Y3InN (#221), +1.5% biaxial strain in the (001) plane by PET-OMat-S (machine-learned potential) (remark: without LO-TO splitting) -> top zone-centre optical mode 412 cm-1
V2S3 (#167), at 2 GPa by r2SCAN meta-GGA (remark: without LO-TO splitting) -> top zone-centre optical mode 439 cm-1